Relaxed structures from a DFT study of Al(CH3CH(CH2)CH3)Cl2 adsorbed on Al-terminated D023-ZrAl3(110)

They can include metastable forms and reference structures, such as a clean host or a free molecule. Learned potentials proposed many of the starting structures, and made any amorphous part.

A slab (Al67C4Cl2H9Zr18), relaxed in rev-vdW-DF2 with the first 48 atoms held:
100
Lattice="12.1265 0 0 -0.2084 12.1247 0 0 0 27.5" pbc="T T F"
Al 6.063 0 6
Al 0.993 1.01 6
Al 8.05 2.021 6
Al 2.979 3.031 6
Al 10.036 4.042 6
Al 4.966 5.052 6
Al -0.104 6.062 6
Al 6.952 7.073 6
Al 1.882 8.083 6
Al 8.938 9.094 6
Al 3.869 10.104 6
Al 10.925 11.114 6
Al 3.529 0.505 7.417
Zr 10.662 1.439 7.417
Zr 5.437 2.602 7.417
Al 0.444 3.537 7.417
Al 7.502 4.546 7.417
Zr 2.508 5.481 7.417
Zr 9.41 6.644 7.417
Al 4.416 7.579 7.417
Al 11.474 8.588 7.417
Zr 6.481 9.523 7.417
Zr 1.256 10.685 7.417
Al 8.389 11.62 7.417
Al 6.063 0 8.834
Al 0.993 1.01 8.834
Al 8.05 2.021 8.834
Al 2.979 3.031 8.834
Al 10.036 4.042 8.834
Al 4.966 5.052 8.834
Al -0.104 6.062 8.834
Al 6.952 7.073 8.834
Al 1.882 8.083 8.834
Al 8.938 9.094 8.834
Al 3.869 10.104 8.834
Al 10.925 11.114 8.834
Zr 3.451 0.581 10.25
Al 10.584 1.516 10.25
Al 5.515 2.525 10.25
Zr 0.522 3.46 10.25
Zr 7.423 4.623 10.25
Al 2.43 5.558 10.25
Al 9.488 6.567 10.25
Zr 4.495 7.502 10.25
Zr 11.396 8.665 10.25
Al 6.403 9.599 10.25
Al 1.334 10.608 10.25
Zr 8.467 11.543 10.25
Al 6.056 0.005 11.576
Al 8.051 2.023 11.587
Al 10.033 4.038 11.582
Al -0.101 6.063 11.571
Al 1.887 8.088 11.619
Al 3.865 10.098 11.559
Al 1.007 1.021 11.71
Al 2.967 3.024 11.716
Al 4.976 5.072 11.724
Al 6.931 7.054 11.722
Al 8.938 9.091 11.687
Al 10.919 11.096 11.714
Zr 5.452 2.606 13.043
Zr 2.492 5.494 13.047
Zr 9.414 6.623 13.038
Zr 6.465 9.537 13.044
Zr 10.665 1.437 13.055
Zr 1.28 10.684 13.093
Al 3.476 0.598 13.367
Al 0.499 3.49 13.383
Al 7.434 4.612 13.423
Al 4.442 7.543 13.426
Al 11.415 8.649 13.38
Al 8.477 11.537 13.446
Al 6.081 0.017 14.219
Al 8.057 2.017 14.24
Al 10.031 4.027 14.235
Al 12.01 6.037 14.212
Al 3.893 10.146 14.19
Al 1.85 8.046 14.382
Al 0.989 1.062 14.502
Al 2.973 3.036 14.529
Al 4.964 5.079 14.545
Al 6.928 7.064 14.543
Al 8.916 9.048 14.467
Al 10.939 11.145 14.634
Al 1.33 10.573 16.024
H 4.072 0.234 16.345
Cl 1.675 8.336 16.727
Cl 11.174 10.693 16.901
H 4.287 9.962 17.039
C 3.633 12.035 17.384
H 1.754 0.504 17.454
C 2.139 11.692 17.456
H 5.576 11.047 17.609
C 4.502 10.817 17.704
H 3.615 1.98 18.045
H 5.271 1.345 18.217
C 4.204 1.084 18.299
H 1.909 11.205 18.425
H 4.317 10.474 18.735
H 3.995 0.833 19.352

A slab (Al67C4Cl2H9Zr18), relaxed in rev-vdW-DF2 with the first 48 atoms held:
100
Lattice="12.1265 0 0 -0.2084 12.1247 0 0 0 27.5" pbc="T T F"
Al 6.063 0 6
Al 0.993 1.01 6
Al 8.05 2.021 6
Al 2.979 3.031 6
Al 10.036 4.042 6
Al 4.966 5.052 6
Al -0.104 6.062 6
Al 6.952 7.073 6
Al 1.882 8.083 6
Al 8.938 9.094 6
Al 3.869 10.104 6
Al 10.925 11.114 6
Al 3.529 0.505 7.417
Zr 10.662 1.439 7.417
Zr 5.437 2.602 7.417
Al 0.444 3.537 7.417
Al 7.502 4.546 7.417
Zr 2.508 5.481 7.417
Zr 9.41 6.644 7.417
Al 4.416 7.579 7.417
Al 11.474 8.588 7.417
Zr 6.481 9.523 7.417
Zr 1.256 10.685 7.417
Al 8.389 11.62 7.417
Al 6.063 0 8.834
Al 0.993 1.01 8.834
Al 8.05 2.021 8.834
Al 2.979 3.031 8.834
Al 10.036 4.042 8.834
Al 4.966 5.052 8.834
Al -0.104 6.062 8.834
Al 6.952 7.073 8.834
Al 1.882 8.083 8.834
Al 8.938 9.094 8.834
Al 3.869 10.104 8.834
Al 10.925 11.114 8.834
Zr 3.451 0.581 10.25
Al 10.584 1.516 10.25
Al 5.515 2.525 10.25
Zr 0.522 3.46 10.25
Zr 7.423 4.623 10.25
Al 2.43 5.558 10.25
Al 9.488 6.567 10.25
Zr 4.495 7.502 10.25
Zr 11.396 8.665 10.25
Al 6.403 9.599 10.25
Al 1.334 10.608 10.25
Zr 8.467 11.543 10.25
Al 8.053 2.026 11.559
Al 10.031 4.037 11.619
Al 12.019 6.061 11.571
Al 1.885 8.087 11.582
Al 3.867 10.101 11.587
Al 5.862 12.12 11.576
Al 0.999 1.028 11.714
Al 2.98 3.034 11.687
Al 4.987 5.071 11.722
Al 6.942 7.053 11.724
Al 8.951 9.101 11.716
Al 10.911 11.104 11.71
Zr 5.453 2.588 13.044
Zr 2.504 5.502 13.038
Zr 9.426 6.631 13.047
Zr 6.465 9.519 13.043
Zr 10.638 1.441 13.092
Zr 1.253 10.687 13.055
Al 3.441 0.588 13.446
Al 0.503 3.477 13.379
Al 7.476 4.582 13.426
Al 4.484 7.513 13.423
Al 11.419 8.636 13.383
Al 8.442 11.527 13.366
Al 8.025 1.98 14.189
Al -0.091 6.088 14.212
Al 1.887 8.098 14.235
Al 3.861 10.108 14.24
Al 5.836 12.108 14.219
Al 10.069 4.079 14.381
Al 3.002 3.077 14.467
Al 4.99 5.061 14.543
Al 6.954 7.046 14.545
Al 8.945 9.089 14.529
Al 10.928 11.063 14.502
Al 0.978 0.98 14.634
Al 10.587 1.553 16.023
H 7.833 11.912 16.341
Cl 10.249 3.792 16.727
Cl 0.742 1.428 16.902
H 7.636 2.187 17.03
C 8.273 0.11 17.38
C 9.77 0.44 17.455
H 10.147 11.623 17.453
H 6.338 1.114 17.602
C 7.413 1.335 17.698
H 8.271 10.163 18.042
H 6.62 10.812 18.21
C 7.69 11.064 18.295
H 10.003 0.925 18.424
H 7.601 1.679 18.728
H 7.898 11.313 19.348

A slab (Al67C4Cl2H9Zr18), relaxed in rev-vdW-DF2 with the first 48 atoms held:
100
Lattice="12.1265 0 0 -0.2084 12.1247 0 0 0 27.5" pbc="T T F"
Al 6.063 0 6
Al 0.993 1.01 6
Al 8.05 2.021 6
Al 2.979 3.031 6
Al 10.036 4.042 6
Al 4.966 5.052 6
Al -0.104 6.062 6
Al 6.952 7.073 6
Al 1.882 8.083 6
Al 8.938 9.094 6
Al 3.869 10.104 6
Al 10.925 11.114 6
Al 3.529 0.505 7.417
Zr 10.662 1.439 7.417
Zr 5.437 2.602 7.417
Al 0.444 3.537 7.417
Al 7.502 4.546 7.417
Zr 2.508 5.481 7.417
Zr 9.41 6.644 7.417
Al 4.416 7.579 7.417
Al 11.474 8.588 7.417
Zr 6.481 9.523 7.417
Zr 1.256 10.685 7.417
Al 8.389 11.62 7.417
Al 6.063 0 8.834
Al 0.993 1.01 8.834
Al 8.05 2.021 8.834
Al 2.979 3.031 8.834
Al 10.036 4.042 8.834
Al 4.966 5.052 8.834
Al -0.104 6.062 8.834
Al 6.952 7.073 8.834
Al 1.882 8.083 8.834
Al 8.938 9.094 8.834
Al 3.869 10.104 8.834
Al 10.925 11.114 8.834
Zr 3.451 0.581 10.25
Al 10.584 1.516 10.25
Al 5.515 2.525 10.25
Zr 0.522 3.46 10.25
Zr 7.423 4.623 10.25
Al 2.43 5.558 10.25
Al 9.488 6.567 10.25
Zr 4.495 7.502 10.25
Zr 11.396 8.665 10.25
Al 6.403 9.599 10.25
Al 1.334 10.608 10.25
Zr 8.467 11.543 10.25
Al 6.07 -0.001 11.589
Al 8.055 2.026 11.571
Al 10.029 4.037 11.566
Al -0.102 6.058 11.585
Al 1.886 8.085 11.586
Al 3.867 10.102 11.586
Al 1.001 1.026 11.71
Al 2.986 3.035 11.684
Al 4.986 5.072 11.724
Al 6.932 7.051 11.723
Al 8.934 9.087 11.681
Al 10.91 11.107 11.709
Zr 5.463 2.591 13.045
Zr 2.503 5.504 13.041
Zr 9.422 6.62 13.036
Zr 6.459 9.526 13.04
Zr 10.663 1.442 13.117
Zr 1.254 10.687 13.054
Al 3.471 0.575 13.412
Al 0.544 3.46 13.39
Al 7.454 4.595 13.416
Al 4.476 7.521 13.412
Al 11.4 8.648 13.412
Al 8.47 11.522 13.377
Al 8.034 1.986 14.207
Al 10.062 4.059 14.208
Al -0.097 6.067 14.233
Al 1.875 8.097 14.241
Al 3.855 10.109 14.241
Al 5.855 12.113 14.241
Al 3.023 3.071 14.457
Al 4.987 5.072 14.546
Al 6.938 7.048 14.545
Al 8.899 9.048 14.453
Al 1.043 0.973 14.605
Al 10.957 11.069 14.599
Al 10.712 1.389 16.052
H 9.393 4.154 16.329
Cl 0.863 1.482 16.887
Cl 10.383 11.248 16.874
H 11.745 4.169 17.219
H 8.638 1.891 17.381
C 9.582 3.849 17.397
C 9.658 2.32 17.456
H 10.827 5.609 17.731
H 7.443 3.981 17.813
C 10.89 4.514 17.823
H 8.329 5.507 18.078
C 8.389 4.411 18.175
H 10.046 2.001 18.441
H 11.114 4.274 18.876
H 8.485 4.167 19.246

A slab (Al67C4Cl2H9Zr18), relaxed in rev-vdW-DF2 with the first 48 atoms held:
100
Lattice="12.1265 0 0 -0.2084 12.1247 0 0 0 27.5" pbc="T T F"
Al 6.063 0 6
Al 0.993 1.01 6
Al 8.05 2.021 6
Al 2.979 3.031 6
Al 10.036 4.042 6
Al 4.966 5.052 6
Al -0.104 6.062 6
Al 6.952 7.073 6
Al 1.882 8.083 6
Al 8.938 9.094 6
Al 3.869 10.104 6
Al 10.925 11.114 6
Al 3.529 0.505 7.417
Zr 10.662 1.439 7.417
Zr 5.437 2.602 7.417
Al 0.444 3.537 7.417
Al 7.502 4.546 7.417
Zr 2.508 5.481 7.417
Zr 9.41 6.644 7.417
Al 4.416 7.579 7.417
Al 11.474 8.588 7.417
Zr 6.481 9.523 7.417
Zr 1.256 10.685 7.417
Al 8.389 11.62 7.417
Al 6.063 0 8.834
Al 0.993 1.01 8.834
Al 8.05 2.021 8.834
Al 2.979 3.031 8.834
Al 10.036 4.042 8.834
Al 4.966 5.052 8.834
Al -0.104 6.062 8.834
Al 6.952 7.073 8.834
Al 1.882 8.083 8.834
Al 8.938 9.094 8.834
Al 3.869 10.104 8.834
Al 10.925 11.114 8.834
Zr 3.451 0.581 10.25
Al 10.584 1.516 10.25
Al 5.515 2.525 10.25
Zr 0.522 3.46 10.25
Zr 7.423 4.623 10.25
Al 2.43 5.558 10.25
Al 9.488 6.567 10.25
Zr 4.495 7.502 10.25
Zr 11.396 8.665 10.25
Al 6.403 9.599 10.25
Al 1.334 10.608 10.25
Zr 8.467 11.543 10.25
Al 6.065 0.001 11.566
Al 8.055 2.025 11.616
Al 10.03 4.04 11.566
Al -0.101 6.055 11.588
Al 1.884 8.084 11.586
Al 3.865 10.1 11.583
Al 0.999 1.021 11.7
Al 2.977 3.023 11.702
Al 4.987 5.064 11.723
Al 6.935 7.052 11.722
Al 8.938 9.094 11.693
Al 10.905 11.106 11.715
Zr 5.454 2.583 13.041
Zr 2.512 5.498 13.041
Zr 9.423 6.63 13.049
Zr 6.461 9.525 13.039
Zr 10.659 1.464 13.093
Zr 1.25 10.687 13.054
Al 3.475 0.559 13.39
Al 0.535 3.491 13.361
Al 7.465 4.572 13.427
Al 4.482 7.512 13.421
Al 8.452 11.561 13.384
Al 11.391 8.671 13.455
Al 10.08 4.072 14.202
Al -0.088 6.075 14.24
Al 1.878 8.09 14.241
Al 3.852 10.098 14.235
Al 5.825 12.106 14.204
Al 8.008 1.986 14.377
Al 1.032 1.004 14.476
Al 2.995 3.03 14.493
Al 4.992 5.05 14.544
Al 6.94 7.049 14.542
Al 8.9 9.079 14.478
Al 10.951 11.132 14.65
Al 10.515 1.568 16.02
H 0.926 3.387 16.457
Cl 8.227 1.749 16.701
Cl 10.579 11.469 16.939
H 1.257 1.015 17.256
H 10.65 3.719 17.31
C 11.227 2.779 17.43
C 0.598 3.102 17.481
C 1.419 1.886 17.917
H 2.499 2.103 17.92
H 0.342 5.195 18.054
H 10.898 2.36 18.401
C 0.894 4.302 18.388
H 1.968 4.548 18.392
H 1.131 1.57 18.933
H 0.59 4.088 19.425

A slab (Al67C4Cl2H9Zr18), relaxed in rev-vdW-DF2 with the first 48 atoms held:
100
Lattice="12.1265 0 0 -0.2084 12.1247 0 0 0 27.5" pbc="T T F"
Al 6.063 0 6
Al 0.993 1.01 6
Al 8.05 2.021 6
Al 2.979 3.031 6
Al 10.036 4.042 6
Al 4.966 5.052 6
Al -0.104 6.062 6
Al 6.952 7.073 6
Al 1.882 8.083 6
Al 8.938 9.094 6
Al 3.869 10.104 6
Al 10.925 11.114 6
Al 3.529 0.505 7.417
Zr 10.662 1.439 7.417
Zr 5.437 2.602 7.417
Al 0.444 3.537 7.417
Al 7.502 4.546 7.417
Zr 2.508 5.481 7.417
Zr 9.41 6.644 7.417
Al 4.416 7.579 7.417
Al 11.474 8.588 7.417
Zr 6.481 9.523 7.417
Zr 1.256 10.685 7.417
Al 8.389 11.62 7.417
Al 6.063 0 8.834
Al 0.993 1.01 8.834
Al 8.05 2.021 8.834
Al 2.979 3.031 8.834
Al 10.036 4.042 8.834
Al 4.966 5.052 8.834
Al -0.104 6.062 8.834
Al 6.952 7.073 8.834
Al 1.882 8.083 8.834
Al 8.938 9.094 8.834
Al 3.869 10.104 8.834
Al 10.925 11.114 8.834
Zr 3.451 0.581 10.25
Al 10.584 1.516 10.25
Al 5.515 2.525 10.25
Zr 0.522 3.46 10.25
Zr 7.423 4.623 10.25
Al 2.43 5.558 10.25
Al 9.488 6.567 10.25
Zr 4.495 7.502 10.25
Zr 11.396 8.665 10.25
Al 6.403 9.599 10.25
Al 1.334 10.608 10.25
Zr 8.467 11.543 10.25
Al 8.051 2.027 11.566
Al 10.033 4.036 11.616
Al -0.105 6.061 11.566
Al 1.886 8.087 11.583
Al 3.868 10.102 11.586
Al 5.862 12.121 11.587
Al 1.001 1.031 11.716
Al 2.979 3.031 11.694
Al 4.986 5.07 11.722
Al 6.94 7.051 11.723
Al 8.946 9.096 11.703
Al 10.914 11.108 11.701
Zr 5.45 2.59 13.049
Zr 2.505 5.501 13.039
Zr 9.429 6.627 13.041
Zr 6.464 9.519 13.041
Zr 10.637 1.442 13.092
Zr 1.254 10.692 13.055
Al 0.504 3.475 13.386
Al 7.474 4.583 13.428
Al 4.484 7.514 13.421
Al 11.418 8.641 13.39
Al 8.436 11.531 13.36
Al 3.443 0.586 13.457
Al 8.019 1.977 14.201
Al -0.086 6.093 14.203
Al 1.888 8.101 14.235
Al 3.862 10.108 14.241
Al 5.842 12.108 14.239
Al 10.07 4.085 14.376
Al 2.992 3.07 14.481
Al 4.989 5.065 14.542
Al 6.955 7.048 14.544
Al 8.94 9.078 14.495
Al 10.93 11.076 14.479
Al 0.974 0.984 14.653
Al 10.524 1.59 16.019
H 8.494 11.19 16.419
Cl 10.327 3.879 16.698
Cl 0.615 1.33 16.947
H 8.361 1.474 17.283
H 10.832 10.844 17.309
C 9.292 0.885 17.414
C 8.743 11.516 17.453
H 9.709 9.606 17.922
C 9.934 10.685 17.933
H 6.633 11.796 17.948
H 7.249 10.162 18.309
C 7.507 11.234 18.314
H 9.701 1.207 18.392
H 10.209 10.965 18.964
H 7.686 11.536 19.359
